First-principles data

Cu5In (space group P-62m), (10-10) surface, 4.0 Å film; r2SCAN+D3(BJ)-ATM; surface energy: 1.88 J/m²
tetragonal Rh4Ir5 (space group I4/mmm, No. 139), (1 0 0) face, 4.0-Å-thick slab; optB88-vdW (remark: doubtful: it includes the strain energy of another functional's geometry); surface energy: 2.80 J/m²
orthorhombic GaO (space group Immm, No. 71), (0 1 0) face, 9.9-Å-thick slab; SevenNet-l3i5 (machine-learned potential); surface energy: 0.31 J/m²
orthorhombic PdPtMo (space group Imm2, No. 44), (1 1 0) face, 11.2-Å-thick slab; r²SCAN; surface energy: 2.11 J/m²